[RPBE ΔSCF on r2SCAN+rVV10 geometries] clean Ru(0001) surface, Br atom (bonded to Si, and to Ru of the surface; one of 3 alike) of intact adsorbed SiBr4, surface concentration Γ = 0.99 nm⁻² (remark: its lab check passed, but had no case like this; at best metastable, as a reacted form is lower): Br 3d5/2 core-level binding energy (CLBE, Fermi-level reference, aligned to one measured peak) = 70.13 eV